DFT results

DFT-PBEsol gives the iron gallium germanide Fe<sub>4</sub>Ga<sub>3</sub>Ge (P4/mmm, no. 123) a bulk modulus of 200 GPa.